Computed values

compound, case, theory, remark, initial-state O 1s binding-energy shift (relative to its element's mean in the defect-free film) [eV], initial-state O 1s binding-energy shift (relative to the same atom without the defect) [eV]
amorphous InGaZnO4, "O atom (bonded to 2 In and 2 Zn; 3.27 Å from the defect) at an O vacancy (charge +2; the missing O was bonded to 2 In, 1 Ga and 1 Zn; nearest metals Ga at 2.1 Å, In at 2.4 Å, Zn at 2.6 Å, In at 2.8 Å and Zn at 3.2 Å)", DFT (r2SCAN), "not checked against measurements; a learned potential made the glass; includes a lasting rearrangement of the glass; without the cell's charged background, about 0.2 eV higher per unit of positive charge; with the core hole its sign may differ", 0.40, 0.30